Q: What does r²SCAN give for an O atom (bonded to 1 In and 3 Zn at 1.87 to 2.31 Å) in amorphous In-Zn oxide (In:Zn = 2:1) (defect-free, quenched sample 1) (remark: such values missed their lab check; a learned potential made the glass)?
A: The ¹⁷O quadrupolar coupling constant C_Q is 2.53 MHz and the asymmetry parameter of the nuclear quadrupole interaction is 0.78.

Q: What does rev-vdW-DF2//r2SCAN+rVV10 give for adsorbed HCHO on alpha-quartz SiO₂(0001), 9.7 geminal SiOH/nm² (0.70 intact molecules per nm²) (remark: the same calculation in r2SCAN+rVV10 missed its lab check; at best metastable, as a reacted form is lower in r2SCAN+rVV10)?
A: The adsorption energy (negative if bound) is -0.32 eV.

Q: What does r²SCAN give for fluorine diffusing interstitially in sinoite (Si₂N₂O) (path: the lowest for long-range travel along one line, charge -1) (remark: not checked against measurements)?
A: The migration energy is 0.98 eV, the migration volume (positive if pressure raises the barrier) is 2.1 Å³, the strain derivative of the migration barrier for biaxial strain in the (001) plane (tensile positive) is -47 meV/% and the strain sensitivity of the diffusion (migration) barrier, ∂Em/∂ε, uniaxial stress along [100], tension positive is -71 meV/%.

Q: What does LDA on r2SCAN geometries give for the coherent (101̄2) twin boundary in Zn (P6₃/mmc, hexagonal) (remark: not checked against measurements)?
A: The planar fault energy is 182 mJ/m².